Q: What does optB88-vdW on rev-vdW-DF2 geometries give for an ordered monolayer of the silanetriol C4H12O3Si (O-H* + R-Si(OH)3 → O-Si(OH)2R* + H2O, R = butyl) on α-quartz SiO2(10-10) with 7.6 vicinal silanols per nm² (3.82 molecules/nm², 1 per cell) (remark: this kind of calculation missed its lab check; such changes were mostly too negative; the silanes aren't cross-linked)?
A: The work function change upon coating (vacuum level shift, no band bending) is -0.31 eV.

Q: What does r2SCAN+rVV10 on rev-vdW-DF2 geometries give for an ordered monolayer of the thiol C18H38S (R-SH → RS* + ½ H2, R = octadecyl) on unmodified niobium (110) (5.21 molecules/nm², 2 per cell) (remark: this kind of calculation missed its lab check; such changes were mostly too negative)?
A: The WF shift vs. uncoated substrate is -2.44 eV.